According to PET-OMAD-S (machine-learned potential), InGa2N3 in Cmc21 has a mean atomic volume of 13 Å^3/atom.